Calculated properties

GaAl2BN4 in #8; r2SCAN; calculated band gap 3.92 eV